Tm2ZnS4 in Pnma was studied in r²SCAN, where its hole mass (along a) equals 0.55 m_e, its hole mass (along b) equals 0.95 m_e and its hole mass (along c) equals 1.1 m_e.

Within r2SCAN+rVV10, C12H14Br2CuN2 in P21/c is found to have a hole mass (along a) of 4.9 m_e.

PaOI in R-3m was studied in r2SCAN+rVV10, where its hole mass (in the ab plane) equals 11 m_e.

YBi2TaO7 in Imma was studied in r²SCAN, where its hole mass (along a) equals 1.9 m_e, its hole mass (along b) equals 14 m_e and its hole mass (along c) equals 38 m_e.

Within r2SCAN+rVV10, C20H28Br2N8 in P-1 is found to have a hole mass (along a) of 1.3 m_e.

Within r²SCAN, Ba2BiNpO6 in C2/m is found to have a hole mass (at 19° from the normal to the ab plane) of 6.5 m_e and a hole mass (along b) of 25 m_e.

K2PbCoO4 in I-4 was studied in r2SCAN+U, where its hole mass (in the ab plane) equals 1.7 m_e and its hole mass (along c) equals 12 m_e.

Within r²SCAN, RbLiZnS2 in I-4m2 is found to have a hole mass (in the ab plane) of 1.6 m_e and a hole mass (along c) of 3.1 m_e.

PbPuV2O8 in C2/m was studied in r²SCAN, where its hole mass (at 2° from the normal to the ab plane) equals 1.6 m_e, its hole mass (at 2° from a) equals 11 m_e and its hole mass (along b) equals 35 m_e.

Within r2SCAN+rVV10, MgAl2Te4 in P-42m is found to have a hole mass (in the ab plane) of 0.66 m_e and a hole mass (along c) of 3.3 m_e.

KCrF6 in R-3 was studied in r2SCAN+U, where its hole mass (in the ab plane) equals 14 m_e and its hole mass (along c) equals 16 m_e.

BaAu(HF2)F4 in P-1 was studied in r²SCAN, where its hole mass (along b) equals 3.3 m_e.